With TM, we obtain for double perovskite La2LiO6Ru a magnetic moment of 0.30 Bohr magnetons per atom.
With HSE06, we obtain for Fe17Lu2 (R-3m, rhombohedral) a magnetic moment of 2.31 Bohr magnetons per atom. When Fe17Lu2 (P63/mmc) is measured, the saturation moment per atom is 1.78 μB.
With r2SCAN, we obtain for CuF6RbSc (P312, trigonal) (in the unit cell of RbCuAlF6) a magnetic moment of 0.11 Bohr magnetons per atom.
Calculations on W2VTaS8 (Imm2) with r2SCAN yield a magnetic moment of 0.16 Bohr magnetons per atom.